Q: What does PET-OMAD-S (machine-learned potential) give for the (110) surface of MoSi2-type Ti2Pd (I4/mmm) (11.0 Å film)?
A: The surface formation energy is 1.93 J m⁻².

Task: estimate the GGA-PBEsol result for orthorhombic NiFe₃B₂(110) surface (Fmm2) (film thickness 3.6 Å).
Answer: surface formation energy 2.83 J m⁻²

Q: What does PET-OMat-S (machine-learned potential) give for tetragonal WHfO₄(101) surface (P4/mmm) (film thickness 11.4 Å)?
A: The surface formation energy is 1.06 J m⁻².

Task: estimate the GGA-PBE result for the (11-20) surface of LiNbS3 (R3c) (12.6 Å film).
Answer: surface formation energy 0.26 J m⁻²

Q: What does GGA-PBE give for bcc indium(111) surface (film thickness 14.3 Å) (remark: doubtful)?
A: The surface formation energy is 0.30 J m⁻².
In the lab, In (phase not stated) shows a mean surface energy of 0.674 J/m² (high temperature, printed temperature unit doubtful).

Task: estimate the r2SCAN+rVV10 result for monoclinic Nb₂Ta₃(001) surface (C2/m) (film thickness 5.1 Å) (remark: doubtful: it includes the strain energy of another functional's geometry).
Answer: surface formation energy 2.82 J m⁻²

Q: What does GGA-PBE give for orthorhombic Zr₂HfCN₂(010) surface (Imm2) (film thickness 6.9 Å) (remark: doubtful: it includes the strain energy of another functional's geometry)?
A: The surface formation energy is 1.48 J m⁻².

Task: estimate the GGA-PBE result for rutile-type iridium dioxide(100) surface (film thickness 6.8 Å).
Answer: surface formation energy 1.93 J m⁻²

Q: What does PET-OMat-S (machine-learned potential) give for B1 strontium telluride(110) surface (film thickness 11.7 Å)?
A: The surface formation energy is 0.57 J m⁻².

Task: estimate the GGA-PBE result for the (101) surface of tetragonal copper(II) oxide (CuO) (P4₂/mmc) (film thickness 7.7 Å).
Answer: surface formation energy 0.61 J m⁻²

Q: What does PET-OMAD-S (machine-learned potential) give for the (100) surface of TiAl2 (Cmmm) (7.8 Å film)?
A: The surface formation energy is 1.84 J m⁻².

Task: estimate the RPBE result for the (111) surface of Ag (Fm-3m) (4.8 Å film).
Answer: surface formation energy 0.56 J m⁻²
In experiments on Ag (Fm-3m), the mean surface energy is 1.12 J/m² (polycrystal).

Q: What does GGA-PBE give for orthorhombic PdBa₂O₃(100) surface (Immm) (film thickness 9.7 Å)?
A: The surface formation energy is 1.01 J m⁻².

Q: What does PW91 give for trigonal In₃Ag₂(101̄0) surface (P3̄m1) (film thickness 8.3 Å) (remark: doubtful: it includes the strain energy of another functional's geometry)?
A: The surface formation energy is 0.60 J m⁻².

Task: estimate the RPBE result for the (100) surface of HgMg4Te5 (I-4) (15.3 Å film) (remark: doubtful: it includes the strain energy of another functional's geometry).
Answer: surface formation energy 0.51 J m⁻²

Q: What does PBE+D4 give for hexagonal copper monosulfide(0001) surface (film thickness 5.4 Å) (remark: doubtful: it includes the strain energy of another functional's geometry)?
A: The surface formation energy is 0.96 J m⁻².

Q: What does GGA-PBE give for the (100) surface of Sr2HfZrO6 (I4/m) (11.6 Å film)?
A: The surface formation energy is 1.07 J m⁻².

Task: estimate the GGA-PBE result for the (010) surface of brookite TiO2 (Pbca) (4.6 Å film).
Answer: surface formation energy 0.60 J m⁻²
Measurements on TiO2 (brookite, Pbca) find a mean surface energy of 1 J/m² (calorimetry).

Q: What does GGA-PBE give for orthorhombic ZrSi₃O₈(100) surface (Cmmm) (film thickness 9.1 Å) (remark: doubtful: it includes the strain energy of another functional's geometry)?
A: The surface formation energy is 0.94 J m⁻².

Q: What does GGA-PBE give for orthorhombic TiZrN(100) surface (Pmn2₁) (film thickness 4.8 Å)?
A: The surface formation energy is 2.20 J m⁻².

Q: What does GGA-PBE give for the (11-20) surface of ScInN2 (R-3m) (6.5 Å film) (remark: doubtful: it includes the strain energy of another functional's geometry)?
A: The surface formation energy is 1.94 J m⁻².

Task: estimate the PET-OMAD-S+D3(BJ) (machine-learned potential) result for tetragonal AlGa₂Sb₃(100) surface (I4̄m2) (film thickness 8.8 Å).
Answer: surface formation energy 0.80 J m⁻²

Task: estimate the MACE-MPA-0 (machine-learned potential) result for trigonal ZnCdO₂(112̄0) surface (P3m1) (film thickness 6.8 Å).
Answer: surface formation energy 0.61 J m⁻²

Q: What does GGA-PBEsol give for the (110) surface of VNbO4 (I41md) (9.4 Å film)?
A: The surface formation energy is 1.02 J m⁻².

Q: What does PET-OMat-S (machine-learned potential) give for trigonal ZnHgS₂(112̄0) surface (P3m1) (film thickness 5.9 Å)?
A: The surface formation energy is 0.21 J m⁻².

Q: What does GGA-PBEsol give for the (101̄0) surface of hexagonal magnesium sulphide (MgS) (P6₃mc) (film thickness 6.9 Å)?
A: The surface formation energy is 0.63 J m⁻².

Task: estimate the DFT-LDA result for orthorhombic LiP₅(100) surface (Pna2₁) (film thickness 10.5 Å) (remark: doubtful: it includes the strain energy of another functional's geometry).
Answer: surface formation energy 0.82 J m⁻²

Q: What does DFT-LDA give for monoclinic digallium triselenide(010) surface (film thickness 12.0 Å) (remark: doubtful: it includes the strain energy of another functional's geometry)?
A: The surface formation energy is 0.47 J m⁻².

Task: estimate the GGA-PBEsol result for rhombohedral MoLiC₂(112̄0) surface (R3̄m) (film thickness 4.6 Å).
Answer: surface formation energy 1.79 J m⁻²

Q: What does GGA-PBEsol give for the (100) surface of InAlP2 (P-4m2) (10.0 Å film)?
A: The surface formation energy is 0.83 J m⁻².

Task: estimate the AM05 result for the (100) surface of In5Sb4Bi (Imm2) (4.7 Å film) (remark: doubtful: it includes the strain energy of another functional's geometry).
Answer: surface formation energy 0.32 J m⁻²

Task: estimate the PBE+D3(BJ) result for orthorhombic AlGaN₂(100) surface (Pmn2₁) (film thickness 9.4 Å) (remark: doubtful: it includes the strain energy of another functional's geometry).
Answer: surface formation energy 2.38 J m⁻²